Calculated properties

| Formula | Space group | System | Functional | EA [eV] |
|---|---|---|---|---|
| Na3H2I | - | (100)-cut slab, about 9 Å thick (on the ordered crystal's own axes) | PBEsol+D3(BJ) | 1.17 |
| HgZnTe2 | Pmn21 | (100) surface, 6.6 Å film | HISS+SOC | 3.57 |
| ZrTeSe4 | P2/m | isolated sheet, 1 layer | mTASK | 4.16 |
| (010)-oriented Ga3NPSb surface | Cm | 7.5 Å film | HSE06 | 3.48 |
| AlCl3 | - | Sn_Al defect in a sheet, 1 in 8 | r2SCAN+rVV10 | 5.36 |
| Rb5Cl4I | C2/m | (100) surface, 6.8 Å film | HSE12s | 1.63 |
| MgHgSe2 | Pna21 | (100) surface, 14.8 Å film | r2SCAN | 4.44 |
| (101)-oriented Cu2ZnI4 surface | I-42m | 5.3 Å film | HSE06 | 2.56 |